{"compound": "Al2Bi2As3Br3", "system": "sheet", "method": "r2SCAN", "remark": "doubtful", "ionisation energy [eV]": 5.42}
{"compound": "HfSn2S5Se", "system": "sheet, +1.5% biaxial strain in its plane", "method": "optB88-vdW", "remark": "doubtful", "ionisation energy [eV]": 6.91}
{"compound": "GeBi2Te4", "system": "sheet", "method": "HSE06", "remark": "doubtful", "ionisation energy [eV]": 5.45}
{"compound": "ZnCl2 (zinc chloride)", "system": "sheet, at the lattice parameters of NiCl2", "method": "PBEsol", "ionisation energy [eV]": 7.50}
{"compound": "SnSSe", "system": "sheet", "method": "HSE06", "remark": "doubtful", "ionisation energy [eV]": 6.94}
{"compound": "BiSbS3", "system": "sheet", "method": "PBEsol", "remark": "doubtful", "ionisation energy [eV]": 6.09}
{"compound": "WMoSe4", "system": "sheet", "method": "LDA", "ionisation energy [eV]": 5.48}
{"compound": "MoSSe", "system": "sheet", "method": "PBEsol", "ionisation energy [eV]": 5.61}
{"compound": "PbS (lead sulfide)", "system": "sheet, at the lattice parameters of PbSe", "method": "optB88-vdW", "ionisation energy [eV]": 5.02}
{"compound": "SnSe2 (tin selenide)", "system": "sheet, at the lattice parameters of SnS2", "method": "PBE", "ionisation energy [eV]": 5.63}
{"compound": "SrO (strontium oxide)", "system": "sheet", "method": "HSE06@PBE", "ionisation energy [eV]": 4.54}
{"compound": "ordered GaSe0.5S0.5", "system": "sheet, under an in-plane biaxial strain of +0.5%", "method": "r2SCAN", "remark": "doubtful", "ionisation energy [eV]": 6.34}
{"compound": "Ga2Te2ClI", "system": "sheet", "method": "PBEsol", "remark": "doubtful", "ionisation energy [eV]": 6.04}
{"compound": "HfSe2 (hafnium selenide)", "system": "sheet", "method": "r2SCAN", "ionisation energy [eV]": 5.94}
{"compound": "Zr2PtSe6 (zirconium platinum selenide)", "system": "sheet, at the lattice parameters of HfZr2Se6", "method": "LDA", "ionisation energy [eV]": 5.74}
{"compound": "Sb2S3", "system": "sheet, uniaxial strain of -0.8% parallel to the shortest primitive vector", "method": "BLYP", "ionisation energy [eV]": 5.69}